| Formula | Symmetry | System | Theory | Remark | Hole conductivity effective mass (directional harmonic mean) [m_e] |
|---|---|---|---|---|---|
| Ba2Bi2O7 | C2/m, #12 | (010) biaxial strain, ε = -1.2% | DFT (r2SCAN) | doubtful | 2.159 |